DFT results

Q: What does revPBE+D3 give for Mn3O4 in I41/amd (remark: D3 may have made this false)?
A: The bulk modulus K is 124 GPa.
Experiment gives Mn3O4 (I41/amd) a bulk modulus of 137.4 GPa.

Task: estimate the PBE+D3 result for fluorite-type AuGa₂.
Answer: bulk modulus K 80 GPa

Task: estimate the PET-OMat, Reuss's bound at 300 K, on a structure that the potential relaxed and DFT didn't result for sinoite (disilicon dinitride oxide).
Answer: bulk modulus K 133 GPa

Q: What does B3LYP give for Li2O in Fm-3m?
A: The bulk modulus K is 87 GPa.
As measured, it has a bulk modulus of 90 GPa (anti-fluorite).